Computed values

At the MACE-MPA-0 (machine-learned potential) level, the Hg-Ag compound Hg2Ag3 (#12) shows a shear modulus (Hill average) of 14.54 GPa, a Young's modulus (Hill average) of 40.65 GPa, a Poisson's ratio (Hill average) of 0.398, a longitudinal speed of sound in a polycrystal of 2.655 km/s, a transverse speed of sound in a polycrystal of 1.092 km/s and an elastic Debye temperature of 136.2 K.